Compound  Symmetry  Case  Theory  Remark  Result
monoclinic cesium bisulfate(010)  -  terminated by H over half a plane of O, O and CsS, from the bulk band edges  r²SCAN  -  electron affinity 0.2 eV
HgCdS2  Pna21  -  r²SCAN+rVV10 with HSE06 band edges  -  n type limit below conduction band -0.56 eV
Pd$_{4}$S$_{0.75}$Se$_{0.25}$  P$\bar{4}$2$_{1}$c  randomly mixed alloy  r²SCAN  -  mean nearest neighbour distances (Pd–S) 2.42 Å; mean nearest neighbour distances (Pd–Se) 2.49 Å
CuAgGa4  P4/mmm  (100) surface, ending in half a plane of AgGa2 over CuGa2  r²SCAN  -  outer atoms move out from slab middle (Ag) -0.46 Å; outer atoms move out from slab middle (Ga) -0.48 Å
ZnC$_{4}$N$_{6}$  Pnma  (001) surface, outermost layer N (out of C$_{2}$N), subsurface 2 C (out of C$_{2}$N) and N, from the bulk band edges  r²SCAN+rVV10  -  ionization energy 7.2 eV
Ni$_{0.25}$Cu$_{0.75}$Nb$_{2}$O$_{6}$  Pbcn  randomly mixed alloy  r²SCAN+U  -  mixing energy 0.1 meV/atom; interaction parameter 0.003 eV per shared site; net spin moment 0.14 μB/atom; density 5.61 g/cm³; volume above Vegard's law 0.2 %
cattierite (CoS$_{2}$)  -  (210) surface, outermost layer Co, subsurface S  r²SCAN  -  work function 5.4 eV
ordered ZnSe$_{0.25}$S$_{0.75}$  R3m  S$_{i}$  r²SCAN with HSE06 band edges  -  emission width at 300 K (electron capture at charge +1) 0.33 eV
L21 FeCo$_{2}$Si  -  (111) surface, outermost layer Co, subsurface Si  r²SCAN  -  work function 3.9 eV
AlN  P4$_{2}$/mnm  Al$_{i}$  r²SCAN with HSE06 band edges  -  zero phonon line (hole capture at charge +2) 3.75 eV; relaxation energy (hole capture at charge +2) 1.46 eV; mean phonon energy (hole capture at charge +2) 67 meV; lower bound on the Huang Rhys factor (hole capture at charge +2) 21.7; classical barrier to nonradiative capture (hole capture at charge +2) 0.90 eV; emission peak if radiative (hole capture at charge +2) 2.29 eV
Ti$_{2}$CaO$_{5}$  Pbam  V$_{Ti}$, site 4e at 0 0 0.24  r²SCAN with HSE06 band edges  further charges may be stable  transition level above valence band (0/-2) 1.73 eV; transition level below conduction band (0/-2) 2.56 eV; transition level above valence band (-2/-4) 1.95 eV; transition level below conduction band (-2/-4) 2.34 eV
In$_{2}$Li$_{2}$SiSe$_{6}$  Cc  V$_{Li}$, site 4a at 0 0.1 0  HSE  further charges may be stable  transition level above valence band (0/-1) 0.39 eV; transition level below conduction band (0/-1) 2.06 eV
monoclinic HfO2  P21/c  Nb on Hf's site next to interstitial N  PBE0  Nb_Hf–N_i can rearrange into a lower defect; N_i can rearrange into a lower defect  binding energy (positive if they attract) (Nb_Hf(+1) + N_i(+3) → Nb_Hf–N_i(+4)) 0.00 eV; binding energy (positive if they attract) (Nb_Hf(+1) + N_i(+2) → Nb_Hf–N_i(+3)) -0.37 eV; binding energy (positive if they attract) (Nb_Hf(+1) + N_i(+1) → Nb_Hf–N_i(+2)) 0.05 eV; binding energy (positive if they attract) (Nb_Hf(+1) + N_i(-1) → Nb_Hf–N_i(0)) 0.70 eV
Ni$_{2}$Si$_{0.25}$Ge$_{0.75}$O$_{4}$  Fd$\bar{3}$m  randomly mixed alloy  r²SCAN+U  -  mean nearest neighbour distances (Si–O) 1.66 Å; mean nearest neighbour distances (Ge–O) 1.78 Å
AuSeO$_{3}$Cl  P$\bar{1}$  V$_{O}$, site 2i at 0.34 0.65 0.05  r²SCAN+rVV10 with HSE06 band edges  further charges may be stable  transition level above valence band (+2/+1) 0.46 eV; transition level below conduction band (+2/+1) 2.30 eV; transition level above valence band (+1/0) 0.65 eV; transition level below conduction band (+1/0) 2.11 eV
SnMgAg$_{2}$S$_{4}$  I$\bar{4}$  Mg$_{Ag}$, site 2a at 0 0 0  HSE  further charges may be stable  transition level above valence band (+1/0) 1.89 eV; transition level below conduction band (+1/0) 0.04 eV
BaLa4Cu4FeO13  P4/m  (110) surface, ending in half a plane of BaFeO over O  r²SCAN  -  surface energy 1.1 J/m²
Fe$_{8}$Mn$_{3}$Si$_{5}$  Pm$\bar{3}$m  neutral V$_{Mn}$, Mn-rich  r²SCAN  ends as Fe on Mn's site beside a vacancy of Fe  formation energy 1.4 eV
MoLa$_{2}$O$_{6}$  I4$_{1}$/acd  C$_{O}$, site 32g at 0.17 0.08 0.84  r²SCAN with HSE06 band edges  -  transition level above valence band (+4/+3) 1.04 eV; transition level below conduction band (+4/+3) 2.96 eV; transition level above valence band (+1/0) 1.98 eV; transition level below conduction band (+1/0) 2.02 eV
TaAs  I4$_{1}$md  isolated Cu impurity  r²SCAN  it replaces Ta; with a chemical potential of -0.93 eV for the replaced atom  heat of solution from its element 2.31 eV
Mg2Si2As3P  C2  As vacancy, site 2a at 0 0.7 0  r²SCAN with HSE06 band edges  -  zero phonon line (hole capture at charge -1) 0.99 eV; relaxation energy (hole capture at charge -1) 0.28 eV; mean phonon energy (hole capture at charge -1) 25 meV; lower bound on the Huang Rhys factor (hole capture at charge -1) 11.3; classical barrier to nonradiative capture (hole capture at charge -1) 0.44 eV; emission peak if radiative (hole capture at charge -1) 0.71 eV
Cu$_{2}$GeSe$_{3}$  Cc  (110) surface, outermost layer Se, subsurface Cu and Se  r²SCAN  -  work function 5.5 eV
BaPtP  P213  (100) surface, ending in BaPt over P  r²SCAN  -  tensile surface stress averaged over directions 0.5 N/m
CdC$_{12}$N$_{2}$H$_{10}$Br$_{2}$  P$\bar{1}$  -  r²SCAN+rVV10  -  exfoliation energy 18.6 meV/Å²; exfoliation energy 37 meV/atom; layer ionisation energy 5.28 eV; layer electron affinity 3.63 eV